Simulation summary

- two-atom system of uncharged He and Nb in free space, lowest electronic state found, unrestricted calculation: scalar-relativistic PBE0 (remark: unlike r2SCAN's) number of spin-up minus spin-down electrons with the atoms 0.6 Å apart 1, number of spin-up minus spin-down electrons with the atoms 0.7 Å apart 1, number of spin-up minus spin-down electrons with the atoms 0.8 Å apart 1
- two-atom system of uncharged Al and Bi in free space, lowest electronic state found, unrestricted calculation: scalar-relativistic r2SCAN number of spin-up minus spin-down electrons with the atoms 0.6 Å apart 0.00, number of spin-up minus spin-down electrons with the atoms 0.7 Å apart 0.00, number of spin-up minus spin-down electrons with the atoms 0.8 Å apart 0.00, number of spin-up minus spin-down electrons with the atoms 0.9 Å apart 0.00, number of spin-up minus spin-down electrons with the atoms 1 Å apart 0.00, number of spin-up minus spin-down electrons with the atoms 1.1 Å apart 0.00
- an isolated pair of neutral Ne and Zr atoms, lowest electronic state found, spin-unrestricted: scalar-relativistic r2SCAN (remark: spin-contaminated, so the true ground state's may differ) number of spin-up minus spin-down electrons with the atoms 1.1 Å apart 0.00, number of spin-up minus spin-down electrons with the atoms 1.2 Å apart 0.00, number of spin-up minus spin-down electrons with the atoms 1.3 Å apart 0.00, number of spin-up minus spin-down electrons with the atoms 1.4 Å apart 0.00, number of spin-up minus spin-down electrons with the atoms 1.5 Å apart 0.00, number of spin-up minus spin-down electrons with the atoms 1.6 Å apart 2
- two-atom system of uncharged Fe and Te in free space, lowest electronic state found, unrestricted calculation: scalar-relativistic r2SCAN number of spin-up minus spin-down electrons with the atoms 0.3 Å apart 0.00, number of spin-up minus spin-down electrons with the atoms 0.35 Å apart 4, number of spin-up minus spin-down electrons with the atoms 0.4 Å apart 0.00, number of spin-up minus spin-down electrons with the atoms 0.45 Å apart 2, number of spin-up minus spin-down electrons with the atoms 0.5 Å apart 2, number of spin-up minus spin-down electrons with the atoms 0.6 Å apart 2
- an isolated pair of neutral Ca and Sc atoms, lowest electronic state found, spin-unrestricted: scalar-relativistic r2SCAN number of spin-up minus spin-down electrons with the atoms 1.1 Å apart 3, number of spin-up minus spin-down electrons with the atoms 1.2 Å apart 3, number of spin-up minus spin-down electrons with the atoms 1.3 Å apart 3, number of spin-up minus spin-down electrons with the atoms 1.4 Å apart 3, number of spin-up minus spin-down electrons with the atoms 1.5 Å apart 3, number of spin-up minus spin-down electrons with the atoms 1.6 Å apart 3
- an isolated pair of neutral Ne and Al atoms, lowest electronic state found, spin-unrestricted: scalar-relativistic r2SCAN number of spin-up minus spin-down electrons with the atoms 0.9 Å apart 1, number of spin-up minus spin-down electrons with the atoms 1 Å apart 1, number of spin-up minus spin-down electrons with the atoms 1.1 Å apart 1, number of spin-up minus spin-down electrons with the atoms 1.2 Å apart 1, number of spin-up minus spin-down electrons with the atoms 1.3 Å apart 1, number of spin-up minus spin-down electrons with the atoms 1.4 Å apart 1
- an isolated pair of neutral Mo and Bi atoms, lowest electronic state found, spin-unrestricted: scalar-relativistic LDA (remark: unlike r2SCAN's) number of spin-up minus spin-down electrons with the atoms 0.5 Å apart 3, number of spin-up minus spin-down electrons with the atoms 1.5 Å apart 1
- isolated neutral Se–Se atom pair, lowest electronic state found, unrestricted calculation: scalar-relativistic r2SCAN number of spin-up minus spin-down electrons with the atoms 0.6 Å apart 4, number of spin-up minus spin-down electrons with the atoms 0.7 Å apart 2, number of spin-up minus spin-down electrons with the atoms 0.8 Å apart 2, number of spin-up minus spin-down electrons with the atoms 0.9 Å apart 2, number of spin-up minus spin-down electrons with the atoms 1 Å apart 2, number of spin-up minus spin-down electrons with the atoms 1.1 Å apart 2
- two-atom system of uncharged He and Ag in free space, lowest electronic state found, unrestricted calculation: scalar-relativistic r2SCAN number of spin-up minus spin-down electrons with the atoms 2.2 Å apart 1, number of spin-up minus spin-down electrons with the atoms 2.4 Å apart 1, number of spin-up minus spin-down electrons with the atoms 2.6 Å apart 1, number of spin-up minus spin-down electrons with the atoms 2.8 Å apart 1
- two-atom system of uncharged Ga and Nb in free space, lowest electronic state found, unrestricted calculation: scalar-relativistic MP2 (remark: less sure, as one determinant describes the pair poorly; unlike r2SCAN's) number of spin-up minus spin-down electrons with the atoms 1.8 Å apart 0.00
- isolated neutral Hg–Hg atom pair, lowest electronic state found, unrestricted calculation: scalar-relativistic r2SCAN number of spin-up minus spin-down electrons with the atoms 3 Å apart 0.00
- two-atom system of uncharged Zn and Sn in free space, lowest electronic state found, unrestricted calculation: scalar-relativistic r2SCAN number of spin-up minus spin-down electrons with the atoms 2.4 Å apart 2
- two-atom system of uncharged Be and Rh in free space, lowest electronic state found, unrestricted calculation: scalar-relativistic r2SCAN number of spin-up minus spin-down electrons with the atoms 0.9 Å apart 1, number of spin-up minus spin-down electrons with the atoms 1 Å apart 1, number of spin-up minus spin-down electrons with the atoms 1.1 Å apart 1, number of spin-up minus spin-down electrons with the atoms 1.2 Å apart 1, number of spin-up minus spin-down electrons with the atoms 1.3 Å apart 1, number of spin-up minus spin-down electrons with the atoms 1.4 Å apart 1
- two-atom system of uncharged He and Sb in free space, lowest electronic state found, unrestricted calculation: scalar-relativistic r2SCAN number of spin-up minus spin-down electrons with the atoms 2.4 Å apart 3, number of spin-up minus spin-down electrons with the atoms 2.6 Å apart 3, number of spin-up minus spin-down electrons with the atoms 2.8 Å apart 3, number of spin-up minus spin-down electrons with the atoms 3 Å apart 3, number of spin-up minus spin-down electrons with the atoms 3.25 Å apart 3
- an isolated pair of neutral Si and S atoms, lowest electronic state found, spin-unrestricted: scalar-relativistic MP2 (remark: unlike r2SCAN's) number of spin-up minus spin-down electrons with the atoms 0.5 Å apart 0.00
- two-atom system of uncharged P and Rh in free space, lowest electronic state found, unrestricted calculation: scalar-relativistic ωB97M-V (remark: unlike r2SCAN's) number of spin-up minus spin-down electrons with the atoms 0.7 Å apart 0.00, number of spin-up minus spin-down electrons with the atoms 1.3 Å apart 0.00